Simulation summary

LAK predicts that orthorhombic Cs2PtI2Br2 (space group Pmm2, #25) (remark: doubtful) has a direction-averaged hole mass m_h (harmonic mean) of 3.613 m_0.
rVV10 gives monoclinic RhClBr2 (space group C2/m, #12) a formation energy of -0.77 eV per atom.
GGA-PBEsol predicts that Mg9InGa2 (space group P4/mmm) has a formation energy of -0.09 eV per atom.
r²SCAN predicts that Ti6Al2C (space group Fm-3m) has a mean atomic volume of 15.5 A^3/atom.
GGA-PBEsol predicts that NaK2I3 (space group C2/m) has a total (electronic + ionic) dielectric constant of 6.1.
PET-OMAD-S (machine-learned potential) gives cubic SnPb3 (space group Pm-3m, #221) a Hill shear modulus of 9.07 GPa, a VRH-averaged elastic modulus E of 25.42 GPa, a frequency of the highest optical mode at Γ in the computed cell of 67.59 cm^-1, an enthalpy of mixing ΔH_mix with respect to pure Fm-3m lead and Fm-3m tin of 4.854 meV per atom, a ν_VRH of 0.401 and a longitudinal acoustic velocity (polycrystalline average) of 2.283 km s⁻¹.
MN15-L predicts that monoclinic InGaS2 (space group C2/c, #15) has a calculated VBM–CBM gap of 0.93 eV.
r²SCAN predicts that orthorhombic ZrWCoSi2 (space group F222, #22) has a mean atomic volume of 15.2 A^3/atom.
GGA-PBEsol gives Zn8AgAu (space group P2/m) (on the lattice of Ni8AgAu) an electronic density of states near the Fermi level (within about 0.2 eV) of 0.253 states/eV per atom.
DFT-LDA gives tetragonal TaNbN (space group P4/nmm, #129) an electronic density of states near the Fermi level (within about 0.2 eV) of 0.576 states/eV per atom.
HSE gives monoclinic LuH2Se2Cl (space group P2_1/m, #11) (remark: without LO-TO splitting) a highest Γ-point phonon frequency of 2427 cm^-1.
PBEsol+DMFT predicts that tetragonal RuCuZn2 (space group P4/mmm, #123) has a largest local d moment surviving at long times in the paramagnet of 0.140 Bohr magnetons, a maximum short-time (τ = 0) d-shell moment of 1.347 Bohr magnetons and a quasiparticle mass enhancement of 1.204.